Computed values

| formula | system | functional | remark | energy of adsorption before reaction, with negative values for bound states [eV] | reaction energy from separated reactants to separated products [eV] | product-complex energy relative to the separated reactants (products adsorbed, not yet desorbed) [eV] | ΔE_des of the gaseous product [eV] |
|---|---|---|---|---|---|---|---|
| Ge(001)-(2×1):Cl | reaction GeH4(g) + Cl* → GeH3* + HCl(g) (exchange with a surface group; the two bonds swap partners) at a surface Sn atom next to Ge, 2.56 nm² surface cell | r2SCAN+rVV10 | not checked against measurements | -0.17 | 0.05 | -0.08 | 0.12 |